Calculated properties

sodium metaborate in R-3c, No. 167; vdW-DF2; a-axis lattice constant 12.004 angstrom; lattice parameter c 6.510 angstrom; vs expt.: a = 11.925, c = 6.439 Å (X-ray diffraction)